orthorhombic IrSbSe [Pmn2$_{1}$] by PBEsol -> elastic Debye temperature 321.5 K
W2Mo2Ir3Pt [Cmm2] by PBEsol -> elastic Debye temperature 439.6 K